{"compound": "ferroelectric o-phase (Pca21) ZrO2 (001) layer between two grounded W (110) contacts", "system": "8 cation planes thick, bcc W strained to fit the film, abrupt single-domain model, polarization counted from cubic fluorite, with 1 O added for each outermost cation at its top interface, polarized toward the top interface, planes counted from the interface that the polarization points away from", "method": "r2SCAN+rVV10", "remark": "not checked against measurements", "out-of-plane polar cation–anion displacement in cation layer 8 [Å]": 0.26}